Simulation summary

According to RPBE//rev-vdW-DF2, the CH2C(O)CHCHCHCH + O → CHCHCHCHC(CH)O + OH reaction with all species adsorbed on Ir(211) (remark: not checked against measurements) has a reaction energy (each species adsorbed separately) of 0.14 eV.

At the r2SCAN meta-GGA level, S incorporated on the Si sublattice (SSi) in 4H-carborundum (#186) (on the quasi-cubic site of Si, net spin 1 μB at charge -1 and 0 μB at charge -2) (remark: one charge would lose its carrier to a band; such values missed their lab check) shows an emission width at 0 K (hole capture at charge -2) of 0.33 eV.